Calculated properties

| Crystal | Case | Method | Remark | Result |
|---|---|---|---|---|
| gaseous GeF(OH) | name: fluoro(hydroxo)germanium | ωB97M-V without VV10//ωB97X-D3(BJ) | - | μ_tot 0.90 D |
| beryllium–iodine neutral-atom pair in isolation | lowest electronic state found, positive if the I end is positive | scalar-relativistic r2SCAN | the basis may hold a barely bound electron too tightly | net electric dipole at a pair distance of 0.3 Å -3.02 D |
| gaseous Mo(OSi(OH)(OSiH3)2)(OH)F4 | - | ωB97X-D3(BJ) | - | μ_tot 2.61 D |
| zinc–krypton neutral-atom pair in isolation | lowest electronic state found, positive if the Kr end is positive | scalar-relativistic r2SCAN | - | net electric dipole at a pair distance of 3.25 Å 0.60 D; net electric dipole at a pair distance of 3.5 Å 0.35 D |